DFT-r2SCAN gives Th7Zr3O20 [P-1, #2] a net magnetic moment μ of 0.00 μ_B/atom.
DFT-r2SCAN gives Ni2Si3 [P-3m1] a net magnetic moment μ of 0.00 μ_B/atom.